DFT results

LDA predicts that ScRhNiCd intermetallic (space group F-43m) has a D(E) averaged from about 0.2 eV below to about 0.2 eV above E_F of 0.574 states/eV per atom and an average band velocity magnitude at E_F of 3.494 10⁵ m/s.